| Formula | Space group | Case | Method | Remark | Result |
|---|---|---|---|---|---|
| single Fe atom on a pristine 2D GaSe sheet, one monolayer thick and freestanding | - | - | r2SCAN+rVV10 | not checked against measurements | out-of-plane migration barrier through the layer, starting at the deepest site 2.24 eV |
| AlN(0001), with OH on three in four of the top Al atoms and H2O on the rest | - | band of the bend of OH bonded to Al (mixed with the Al-O stretch of OH bonded to Al; torsion of OH2 bonded to Al; the lower in wavenumber of 2 such; 7 modes per cell), 1.0 nm² cell | r2SCAN+rVV10 | not checked against measurements; the slab has an unscreened polarization field; noisy force constants | infrared intensity per cell for polarization perpendicular to the surface 360 km/mol |
| pristine (010) facet of Pnma NiSi (smallest lattice constant b) | - | surface Si atom (bonded to H, 4 Ni and Si; 0.1 Å above the adsorbate-free surface's top heavy atom; one of 2 alike) beside reacted AlH3(NMe3) (split into C3H11AlN (on Ni and Si) and H (on Si)), coverage 0.89 per nm² | r2SCAN on r2SCAN+rVV10 geometries | the thin slab distorts; the surface is metastable, as it has a lower form; other products may be lower | Si Bader charge (ground state) 0.91 e; Bader atomic charge q(Si) in the core-hole final state, hole charge counted -0.01 e; range (max − min) of Si 2p3/2 shifts over like atoms in the initial-state approximation 0.24 eV |
| the gas-phase dissociation WOCl4(AsH3)⁻ → WOCl3(AsH3) + Cl⁻ | - | - | ωB97M-V//ωB97X-D3(BJ) | not checked against measurements; far from the other functionals | dissociation energy at 0 K 2.52 eV |
| gaseous InMe2(vinyl) | - | name: dimethyl(vinyl)indium | ωB97M-V//ωB97X-D3(BJ) | - | proportion of In 5p character in the extra electron's orbital in the optimised anion structure 52 %; proportion of In 5s character in the extra electron's orbital in the optimised anion structure 18 %; proportion of C 2p character in the extra electron's orbital in the optimised anion structure 12 %; proportion of H 1s character in the extra electron's orbital in the optimised anion structure 5 %; fraction of the excess-electron orbital not spanned by the occupied free-atom shells at the anion equilibrium geometry 9 %; RMS radius of the excess-electron orbital in the relaxed anion 2.3 Å |
| amorphous InGaZnO4 of low density (5.24 g/cm³) | - | O atom (of those within 4 Å) whose 1s level changes most at an O vacancy (charge +2) | LAK ΔSCF on r2SCAN geometries | not checked against measurements; a learned potential made the glass; without the cell's charged background, about 0.2 eV higher per unit of positive charge; some sites aren't minima in HSE06; most sites include a lasting rearrangement of the glass | mean O 1s binding energy of 32 sites minus that of all O atoms in the defect-free film 0.37 eV; O 1s core-level binding energy shift relative to the O average in the defect-free film (minimum over 32 sites) -1.02 eV; highest O 1s core-level shift among 32 sites, relative to the mean O 1s binding energy of the defect-free film 1.34 eV; O 1s core-level binding energy shift relative to the O average in the defect-free film, averaged over the 3 sites bonded to 1 Ga and 2 Zn 0.40 eV; average O 1s binding energy shift of the 3 O atoms coordinated by 2 In, 1 Ga and 1 Zn, with respect to the O average in the defect-free film 0.43 eV; O 1s core-level binding energy shift relative to the O average in the defect-free film, averaged over the 3 sites bonded to 2 In and 1 Zn -0.36 eV |
| reaction 1/2 [RhCl(CO)2]2(g) + 1/2 H2O(g) → Rh(s) + 1/2 CO2(g) + 3/2 CO(g) + HCl(g) | - | - | RPBE//rev-vdW-DF2 | this method missed its lab check, putting depositions too far uphill | reaction energy (electronic) 1.32 eV; Δ$_r$G at 200 °C, p$_i$ = 1 bar for every gas -0.11 eV; Δ$_r$G at 300 °C, p$_i$ = 1 bar for every gas -0.37 eV; Δ$_r$G at 400 °C, p$_i$ = 1 bar for every gas -0.63 eV |
| Ge | #227 | in shear on (001) along [100], other stresses relaxed | r²SCAN | - | τ$_{true}$ at shear strain γ = 1.4% 0.93 GPa; τ$_{true}$ at shear strain γ = 3.5% 2.32 GPa; τ$_{true}$ at shear strain γ = 7% 4.54 GPa; τ$_{true}$ at shear strain γ = 10.5% 6.65 GPa; τ$_{true}$ at shear strain γ = 14% 8.24 GPa; τ$_{true}$ at shear strain γ = 17.5% 9.49 GPa |